* heavily germanium-doped InAlP₂ (P-4m2) with 12.5% indium-site substitution (1.4×10²¹ cm⁻³), ordered alloy, periodic array of neutral dopants, at the undoped r2SCAN lattice, no spin-orbit coupling: TASK on r2SCAN geometries (remark: not checked against measurements) share of the conduction band edge on Ge 11 %, spin splitting of the conduction band edge (minority minus majority) 0.077 eV